Calculated properties

With HSE06, we obtain for Mn<sub>7</sub>CuO<sub>8</sub> (No. 123) (remark: not the ground state) a magnetic moment per atom of 2.20 Bohr magnetons per atom.
Calculations on Nb<sub>2</sub>CrMn<sub>3</sub>Co<sub>6</sub> (No. 12) with HSE06 yield a magnetic moment per atom of 1.61 Bohr magnetons per atom.
With OFR2, we obtain for Cr5Te6Se2 (C2/m) a magnetic moment per atom of 1.09 Bohr magnetons per atom.
With PBEsol+SOC, we obtain for C$_{2}$MnN$_{2}$S$_{2}$ (C2/m) (parallel spin alignment) a magnetic moment per atom of 0.71 Bohr magnetons per atom.
Calculations on Ta3Ni (Pm-3n) (on the lattice of Ta3Pd) with MS-B86bl yield a magnetic moment per atom of 0.00 Bohr magnetons per atom.
Calculations on CoFe (No. 51) with PBEsol+SOC (remark: not the ground state) yield a magnetic moment per atom of 0.49 Bohr magnetons per atom. In the lab, CoFe (Pm-3m) shows a saturation moment per atom of 2.42 μB (ordered alloy).
With GGA-PBEsol, we obtain for NpAsS (P4/nmm) (+1.5% biaxial strain in the (001) plane, other dimensions held) a magnetic moment per atom of 1.21 Bohr magnetons per atom.
Calculations on ScTiMn<sub>4</sub> (No. 123) with PBEsol+SOC yield a magnetic moment per atom of 0.25 Bohr magnetons per atom.